First-principles data

[r2SCAN+U shifted to the HSE06 gap] Na2CrCO7P [P2_1/m]: b-axis refractive index at 589 nm = 1.58, n (λ = 589 nm, E nearly ⊥ bc) = 1.62, refractive index at 8° from [001] at a wavelength of 589 nm = 1.70
[r2SCAN+rVV10] Y5SiBi2 [Pnma]: avg. Bader vol. (Y) = 19.8 Å^3, avg. Bader vol. (Si) = 37.2 Å^3, avg. Bader vol. (Bi) = 42.8 Å^3
[r2SCAN+rVV10] (NH4)3(HSO4)(SO4) [C2]: electron effective mass at 12° from the a axis = 0.53 m_e, electron effective mass along [010] = 0.54 m_e, me* at 12° from the ab-plane normal = 0.55 m_e
[r2SCAN meta-GGA] Cu2LiF6 [P4_2/mnm]: shear modulus G = 31.6 GPa, Young's modulus = 84.6 GPa, Poisson's ratio (μ) = 0.34, D_calc = 4.35 g cm⁻³, bulk modulus = 86.1 GPa, elastic anisotropy (universal index) = 1.5